HSE06 hybrid DFT gives the Cu_Hg defect in mercury zinc selenide (Hg₂Zn₅Se₇) (Imm2) (substitution level 1/4) a theoretical occupied-unoccupied gap of 0.000 eV.

LDA+U predicts that the Ni_Zn defect (site 4 of 4) in cadmium zinc oxide (Cd₃Zn₄O₇) (Cm) (substitution level 1/8) has a theoretical occupied-unoccupied gap of 0.000 eV.

r2SCAN meta-GGA predicts that the Te_As defect in chalcopyrite CdGeAs₂ (substitution level 1/16) has a theoretical occupied-unoccupied gap of 0.000 eV.

DFT-LDA predicts that a neutral Sn-on-Ge antisite (site 1 of 5) in SnGe11 (P31m) (36-atom cell) has a theoretical occupied-unoccupied gap of 0.000 eV.

WC gives a sheet of Si2Te a theoretical occupied-unoccupied gap of 0.000 eV.

r2SCAN meta-GGA predicts that Bi substituting for W (next to 6 Se) in W3MoSe3Te5 (P3m1) (1 in 9) has a theoretical occupied-unoccupied gap of 0.000 eV.

HSE06 hybrid DFT predicts that the Ta-Ru-In compound TaRu₂In (P4/mmm) has a theoretical occupied-unoccupied gap of 0.000 eV.

DFT-LDA gives the Hf_Y defect in yttrium indium zirconium telluride (Y₃In₃ZrTe₈) (R3̄m) (substitution level 1/6) a theoretical occupied-unoccupied gap of 0.000 eV.

mBEEF predicts that Ru₇SSi₈ (P1) (near pair) has a theoretical occupied-unoccupied gap of 0.000 eV.

HSE06 hybrid DFT gives vanadium substituting for bismuth in barium bismuth tantalum oxide (Ba₂BiTaO₆) (R3̄) (substitution level 1/4) a theoretical occupied-unoccupied gap of 2.126 eV, a net μ_spin per cell of 2 μ_B and a maximum spin magnetic moment on a single atom of 1.735 μ_B.

OFR2 predicts that Hg₂Zn₂S₃Te (Pm) has a theoretical occupied-unoccupied gap of 0.000 eV.

r2SCAN+D3(BJ) gives the Al_Ge defect (next to 3 Ge and 1 Sn) in Sn₅Ge₃Si₄ (P3m1) (substitution level 1/9) a theoretical occupied-unoccupied gap of 0.000 eV.